At the DFT (r2SCAN) level, a Ga atom (bonded to 4 O; 3.75 Å from the defect) at an O vacancy holding one H (charge +1; as H on metal; the missing O was bonded to 2 In and 1 Ga; nearest metals Ga at 1.8 Å, In at 2.3 Å, In at 2.4 Å, Ga at 3.3 Å and Zn at 3.4 Å) in reduced-density amorphous InGaZnO₄ (ρ = 4.75 g cm⁻³) (remark: such values missed their lab check; a learned potential made the glass) shows a quadrupole interaction constant C_Q of the ⁷¹Ga nucleus of 24.9 MHz and a quadrupolar asymmetry parameter ηQ of 0.36. According to r2SCAN with semicore states, a Ga atom (bonded to 5 O at 1.86 to 2.13 Å) in In-Ga-Zn oxide (amorphous, 2:3:1 metal atomic ratio) (defect-free, melt-quenched sample 1) (remark: such values missed their lab check; a learned potential made the glass) has a quadrupole interaction constant C_Q of the ⁷¹Ga nucleus of -23.2 MHz. According to HSE06 on r2SCAN geometries, a Ga atom (bonded to 4 O; 3.61 Å from the defect) at an O vacancy (charge +2; the missing O was bonded to 2 In, 1 Ga and 1 Zn; nearest metals In at 2.1 Å, Ga at 2.2 Å, Zn at 2.5 Å, Zn at 3.6 Å and In at 3.6 Å) in In-Ga-Zn oxide (amorphous, 1:3:2 metal atomic ratio) (remark: such values missed their lab check; a learned potential made the glass) has a quadrupole interaction constant C_Q of the ⁷¹Ga nucleus of 9.9 MHz. At the LAK on r2SCAN geometries level, a Ga atom (bonded to 4 O; 2.57 Å from the defect) at interstitial H (charge -1; as H on metal; nearest metals Ga at 1.6 Å, Ga at 2.4 Å, Ga at 2.6 Å, Ga at 2.9 Å and Ga at 2.9 Å) in amorphous Ga2O3 (remark: such values missed their lab check; a learned potential made the glass; the structure isn't a minimum in HSE06; usually not the lowest form at this charge) shows a quadrupole interaction constant C_Q of the ⁷¹Ga nucleus of 21.5 MHz. According to DFT (r2SCAN), a Ga atom (bonded to 4 O; to 5 O without the defect; 3.48 Å from the defect) at an O vacancy (charge +2; the missing O was bonded to 3 Ga; nearest metals Ga at 2.4 Å, Ga at 2.5 Å, Ga at 2.6 Å, Ga at 2.8 Å and Zn at 3.0 Å) in non-crystalline Ga-Zn oxide of metal composition Ga:Zn = 2:1 (remark: such values missed their lab check; a learned potential made the glass; includes a lasting rearrangement of the glass) has a quadrupole interaction constant C_Q of the ⁷¹Ga nucleus of 19.4 MHz and a quadrupolar asymmetry parameter ηQ of 0.13. At the HSE06 on r2SCAN geometries level, a Ga atom (neighbours O at 1.80, 1.84, 1.99 and 2.05 Å; H at 1.68 Å; nearest metal Ga at 2.79 Å; 1.68 Å from the defect) at an O vacancy holding one H (charge -1; as H on metal; the missing O was bonded to 4 Ga; nearest metals Ga at 1.7 Å, Ga at 2.0 Å, Ga at 2.2 Å, Ga at 2.2 Å and Ga at 3.3 Å) in non-crystalline In-Ga oxide of metal composition In:Ga = 1:2 (remark: such values missed their lab check; a learned potential made the glass; it may ionize in a larger cell; metals trap two of the electrons, and in HSE06 such forms are almost never as stable as charge +1) shows a quadrupole interaction constant C_Q of the ⁷¹Ga nucleus of -24.5 MHz and a quadrupolar asymmetry parameter ηQ of 0.33. At the LAK on r2SCAN geometries level, a Ga atom (bonded to 4 O; 3.66 Å from the defect) at an O vacancy holding one H (charge +1; as H on metal; the missing O was bonded to 4 Zn; nearest metals Zn at 2.1 Å, Zn at 2.3 Å, Zn at 2.4 Å, Zn at 2.6 Å and Zn at 3.3 Å) in In-Ga-Zn oxide (amorphous, 1:1:4 metal atomic ratio) (remark: such values missed their lab check; a learned potential made the glass; includes a lasting rearrangement of the glass) shows a quadrupole interaction constant C_Q of the ⁷¹Ga nucleus of 24.4 MHz. At the r2SCAN with semicore states level, a Ga atom (bonded to 5 O at 1.82 to 2.12 Å) in In-Ga-Zn oxide (amorphous, 3:1:1 metal atomic ratio) (defect-free, melt-quenched sample 1) (remark: such values missed their lab check; a learned potential made the glass) shows a quadrupole interaction constant C_Q of the ⁷¹Ga nucleus of 23.0 MHz. According to HSE06 on r2SCAN geometries, a Ga atom (bonded to 4 O; 2.51 Å from the defect) at interstitial H (charge -1; as H on metal; nearest metals Ga at 1.6 Å, Ga at 2.5 Å, Ga at 2.5 Å, In at 2.9 Å and Ga at 3.2 Å) in amorphous In-Ga oxide (In:Ga = 1:1) (remark: such values missed their lab check; a learned potential made the glass; usually not the lowest form at this charge) has a quadrupole interaction constant C_Q of the ⁷¹Ga nucleus of -24.4 MHz. At the HSE06 on r2SCAN geometries level, a Ga atom (bonded to 4 O; 3.27 Å from the defect) at interstitial H (charge -1; as H on metal; nearest metals Zn at 1.6 Å, Zn at 1.8 Å, Zn at 2.6 Å, Ga at 2.9 Å and Zn at 3.2 Å) in amorphous Ga-Zn oxide (Ga:Zn = 1:5) (remark: such values missed their lab check; a learned potential made the glass; usually not the lowest form at this charge) shows a quadrupole interaction constant C_Q of the ⁷¹Ga nucleus of -21.4 MHz. According to HSE06 on r2SCAN geometries, a Ga atom (bonded to 4 O at 1.83 to 1.86 Å) in In-Ga-Zn oxide (amorphous, 5:1:3 metal atomic ratio) (defect-free, melt-quenched sample 2) (remark: such values missed their lab check; a learned potential made the glass) has a quadrupole interaction constant C_Q of the ⁷¹Ga nucleus of 10.9 MHz. At the LAK on r2SCAN geometries level, a Ga atom (bonded to 4 O; 2.52 Å from the defect) at interstitial H (charge -1; as a hydroxyl; nearest metals Ga at 2.5 Å, In at 2.6 Å, Ga at 2.7 Å, Ga at 3.0 Å and Ga at 3.1 Å) in non-crystalline In-Ga oxide of metal composition In:Ga = 1:5 (remark: such values missed their lab check; a learned potential made the glass; metals trap two of the electrons, and in HSE06 such forms are almost never as stable as charge +1) shows a quadrupole interaction constant C_Q of the ⁷¹Ga nucleus of -23.3 MHz. At the HSE06 on r2SCAN geometries level, a Ga atom (bonded to 5 O at 1.84 to 2.29 Å) in In-Ga-Zn oxide (amorphous, 1:1:2 metal atomic ratio) (defect-free, melt-quenched sample 1) (remark: such values missed their lab check; a learned potential made the glass) shows a quadrupole interaction constant C_Q of the ⁷¹Ga nucleus of 23.8 MHz. According to DFT (r2SCAN), a Ga atom (bonded to 5 O; to 6 O without the defect; 2.32 Å from the defect) at an O vacancy (charge +2; the missing O was bonded to 2 In and 2 Ga; nearest metals In at 2.2 Å, Ga at 2.2 Å, Ga at 2.3 Å, In at 2.4 Å and In at 3.0 Å) in In-Ga-Zn oxide (amorphous, 3:2:1 metal atomic ratio) (remark: such values missed their lab check; a learned potential made the glass; includes a lasting rearrangement of the glass) has a quadrupole interaction constant C_Q of the ⁷¹Ga nucleus of -3.8 MHz and a quadrupolar asymmetry parameter ηQ of 0.78. According to LAK on r2SCAN geometries, a Ga atom (bonded to 5 O at 1.90 to 1.99 Å) (the lower in coupling of 2 such) in non-crystalline Ga-Zn oxide of metal composition Ga:Zn = 5:1 (defect-free, melt-quenched sample 2) (remark: such values missed their lab check; a learned potential made the glass) has a quadrupole interaction constant C_Q of the ⁷¹Ga nucleus of -14.3 MHz. At the HSE06 on r2SCAN geometries level, a Ga atom (bonded to 4 O; 3.03 Å from the defect) at interstitial H (charge +1; as a hydroxyl; nearest metals In at 2.6 Å, Ga at 2.6 Å, In at 2.7 Å, Ga at 2.7 Å and Ga at 3.0 Å) in In-Ga-Zn oxide (amorphous, 2:2:1 metal atomic ratio) (remark: such values missed their lab check; a learned potential made the glass) shows a quadrupole interaction constant C_Q of the ⁷¹Ga nucleus of -9.9 MHz. At the DFT (r2SCAN) level, a Ga atom (bonded to 4 O; 3.23 Å from the defect) at an O vacancy holding one H (charge -1; as H on metal; the missing O was bonded to 2 In and 1 Ga; nearest metals In at 1.4 Å, In at 1.9 Å, Ga at 2.2 Å, In at 3.4 Å and In at 3.4 Å) in non-crystalline In-Ga oxide of metal composition In:Ga = 2:1 (remark: such values missed their lab check; a learned potential made the glass; metals trap two of the electrons, and in HSE06 such forms are almost never as stable as charge +1) shows a quadrupole interaction constant C_Q of the ⁷¹Ga nucleus of 22.2 MHz and a quadrupolar asymmetry parameter ηQ of 0.54.